| Formula | Symmetry | Case | Method | Remark | Result |
|---|---|---|---|---|---|
| ordered Ga4Sn0.5Ge0.5O8 | No. 2 | (010)-plane biaxial strain: -3% | MACE-MPA-0+D3(BJ) (machine-learned potential) | - | strain-induced change in total energy 17.38 meV per atom; mean in-plane normal stress in the tension-positive convention -8.143 GPa |
| Ba2LaCu3O7 | No. 47 | (001)-plane biaxial strain: +1% | DFT-PBEsol | doubtful | strain-induced change in total energy 1.883 meV per atom; mean in-plane normal stress in the tension-positive convention 2.648 GPa |
| Cd3Zn3S4Se2 | No. 156 | (0001)-plane biaxial strain: -1% | PET-MAD-S 1.6 (machine-learned potential) | - | strain-induced change in total energy 1.532 meV per atom; mean in-plane normal stress in the tension-positive convention -1.056 GPa |
| HfZr3O8 | Pmm2 | +2.4% uniaxial strain along [001] | PET-OMAD-S+D3(BJ) (machine-learned potential) | - | strain-induced change in total energy 5.746 meV per atom; uniaxial normal stress (compression negative) 6.706 GPa |
| Sr2TiNbO6 | No. 123 | (001)-plane biaxial strain: -3% | MACE-MPA-0 (machine-learned potential) | - | strain-induced change in total energy 28.84 meV per atom; mean in-plane normal stress in the tension-positive convention -12.80 GPa |
| PdNiSi2 | No. 25 | [001] axis strained uniaxially by -2.25% | DFT-PBE | doubtful | strain-induced change in total energy 5.024 meV per atom; uniaxial normal stress (compression negative) -5.965 GPa |
| Mg2AuAg | Fm-3m | +1.5% biaxial strain in the (111) plane | DFT-PBE | doubtful | strain-induced change in total energy 3.555 meV per atom |
| ordered In0.5Al0.5Sb | No. 156 | (0001)-plane biaxial strain: -1.2% | DFT-PBE | - | strain-induced change in total energy 2.917 meV per atom; mean in-plane normal stress in the tension-positive convention -1.199 GPa |
| Hf4NbN5 | No. 139 | (100)-plane biaxial strain: -1.2% | PET-OMat-S (machine-learned potential) | - | strain-induced change in total energy 4.763 meV per atom; mean in-plane normal stress in the tension-positive convention -5.567 GPa |
| ordered CoGe0.5Si0.5 | No. 4 | [100] axis strained uniaxially by -0.75% | MACE-MPA-0+D3(BJ) (machine-learned potential) | - | strain-induced change in total energy 0.610 meV per atom; uniaxial normal stress (compression negative) -2.356 GPa |
| cubic diamond (C) | - | (110)-plane biaxial strain: +2% | GFN1-xTB (tight binding) | - | strain-induced change in total energy 18.45 meV per atom; mean in-plane normal stress in the tension-positive convention 25.66 GPa |
| SiGe7 | P-43m | -0.8% biaxial strain in the (111) plane | Tersoff (force field) | - | strain-induced change in total energy 1.703 meV per atom; mean in-plane normal stress in the tension-positive convention -1.549 GPa |
| wurtzite CdSe | No. 186 | [0001] axis strained uniaxially by +1% | PET-OMat-S (machine-learned potential) | - | strain-induced change in total energy 0.545 meV per atom; uniaxial normal stress (compression negative) 0.577 GPa |
| CuSn4 | Ccce | -1% biaxial strain in the (001) plane | CHGNet 0.3.0 (machine-learned potential) | - | strain-induced change in total energy 0.314 meV per atom; mean in-plane normal stress in the tension-positive convention -0.260 GPa |
| Cs2SnBr3I3 | No. 42 | [001]–[010] shear strain: +4.5% | DFT-PBEsol | - | strain-induced change in total energy 1.706 meV per atom; stress in shear 0.309 GPa |
| ordered RuGe0.5Si0.5 | No. 4 | +1.6% [001] uniaxial strain, lateral dimensions fixed | DFT-PBEsol | - | strain-induced change in total energy 2.868 meV per atom; uniaxial normal stress (compression negative) 4.359 GPa |